In<sub>7</sub>Ge<sub>3</sub> (#147)
functional: r²SCAN
computed band gap: 0.0 eV

CrVF<sub>8</sub> (#14)
functional: r2SCAN+U+rVV10
computed band gap: 1.6 eV

Cs5InTe4 (I222)
functional: r2SCAN+rVV10
computed band gap: 2.0 eV

BeB<sub>2</sub>C<sub>2</sub> (#6)
functional: HSE06
computed band gap: 2.4 eV

AsSe<sub>2</sub> (#4)
functional: G0W0 with spin-orbit coupling
computed band gap: 1.5 eV

BaY<sub>2</sub>Te<sub>4</sub> (#8)
functional: HSE06
computed band gap: 1.6 eV

Sr3Sm4O9 (R3)
functional: r2SCANh
remark: 4f levels left out
computed band gap: 4.8 eV

Zr<sub>2</sub>SiN<sub>4</sub> (#11)
functional: r²SCAN
computed band gap: 2.2 eV

Sc<sub>4</sub>As<sub>3</sub> (#129)
functional: r2SCAN+rVV10
computed band gap: 0.0 eV

MgGa<sub>2</sub>SiAs<sub>4</sub> (#121)
functional: HSE06
computed band gap: 1.6 eV

Mg<sub>3</sub>ScAlN<sub>4</sub> (#14)
functional: r²SCAN
computed band gap: 2.4 eV

NiV2O4 (Imma)
functional: r2SCAN+U
computed band gap: 0.9 eV

Cs<sub>4</sub>MnAs<sub>2</sub>S<sub>8</sub> (#2)
functional: HSE06
computed band gap: 3.0 eV

C11b niobium disilicide (#139)
functional: r²SCAN
computed band gap: 0.0 eV
experiment: NbSi2 (phase not stated): band gap 0 eV (metallic, no gap)

Na<sub>4</sub>CdOF<sub>4</sub> (#123)
functional: HSE06
computed band gap: 1.8 eV

YCu<sub>3</sub>O<sub>6</sub> (#191)
functional: r²SCAN
computed band gap: 0.8 eV

Tl<sub>2</sub>Ba<sub>2</sub>GeSe<sub>5</sub> (#2)
functional: r²SCAN
computed band gap: 1.7 eV

SiI4 (Pa-3)
functional: HSE06
computed band gap: 3.9 eV

W<sub>2</sub>AlB<sub>2</sub> (#65)
functional: PBEsol
computed band gap: 0.0 eV

Ti<sub>3</sub>MoN<sub>5</sub> (#51)
functional: r²SCAN
computed band gap: 0.0 eV

VCu<sub>2</sub>Bi (#6)
functional: r2SCAN+rVV10
computed band gap: 0.0 eV

sulphur (#58)
functional: HSE06
computed band gap: 3.1 eV
experiment: S (native sulfur, Fddd): band gap 2.6 eV (approximate)

TiMoCo<sub>2</sub>Ge<sub>2</sub> (#115)
functional: HSE06
computed band gap: 0.9 eV

CaNbO3F (Pna21)
functional: HSE06
computed band gap: 5.6 eV

KTaO<sub>2</sub> (#194)
functional: HSE06
computed band gap: 2.0 eV

AcAs (#225)
functional: HSE06
computed band gap: 0.4 eV

In5Al7O18 (Cm)
functional: HSE06
computed band gap: 4.6 eV

Cu<sub>3</sub>Te<sub>4</sub>Cl<sub>4</sub> (#64)
functional: HSE06
computed band gap: 1.3 eV

CuIrO<sub>2</sub> (#194)
functional: r²SCAN
computed band gap: 1.3 eV

K<sub>6</sub>Ag<sub>6</sub>BrF<sub>23</sub> (#8)
functional: r²SCAN
computed band gap: 1.2 eV

NaCuMn<sub>2</sub>Se<sub>3</sub> (#63)
functional: HSE06
computed band gap: 1.6 eV

AlGeSe (R-3m)
functional: HSE06
computed band gap: 1.3 eV